Simulation summary

crystal, case, method, remark, energy relative to the monoclinic film [meV per formula unit]
"La:HfO2 in the antipolar Pbca phase, 12.5 cation% La, with compensating V_O on 3.12% of O sites", "lattice-matched to the polar phase's (111) plane under +2% biaxial strain, own minimum-energy orientation, cation disorder from a single Hf28La4O62 SQS", DFT-PBEsol, not checked against measurements, -12.7